rev-vdW-DF2 run on Mo(N(CH3)2)4 adsorbed on Mo(321) precovered with 6.6 CO per nm², slab area 1.67 × 10⁻¹⁴ cm² per cell (remark: the layer rearranges into a higher form than its reference, and a lower one may exist) finished: minimum Mo-Mo bond length between adsorbate and surface = 2.70 angstrom, smallest bond length between N of the adsorbate and Mo of the surface = 2.14 angstrom, r_max(Mo–N), adsorbate-internal bonds = 2.13 angstrom, r_max(C–N), adsorbate-internal bonds = 1.48 angstrom